According to r²SCAN, CaFe4Sb12 [Im-3] has a states at the Fermi level of 0.25 per eV per atom.
According to r²SCAN, Zr2NiGeSi [C2/m] has a nearest neighbours (Ni–Si) of 2.31 Å, a nearest neighbours (Ni–Ge) of 2.32 Å and a nearest neighbours (Zr–Si) of 2.73 Å.
At the r2SCAN+U level, RaCe2Mn2O7 [I4/mmm] shows a site moments (Ce) of 0.81 μB and a site moments (Mn) of 3.60 μB.
At the r2SCAN+rVV10 level, Ag1 K1 Te3 Ti1 [No. 11] shows an electrons per atom (filled shells, K 3p) of 6.0, a band centre from the valence band top (filled shells, K 3p) of -14.59 eV, an electrons per atom (filled shells, Ag 4d) of 9.9, a band centre from the valence band top (filled shells, Ag 4d) of -4.88 eV, an electrons per atom (filled shells, Ti 3d) of 2.7 and a band centre from the valence band top (filled shells, Ti 3d) of -2.39 eV.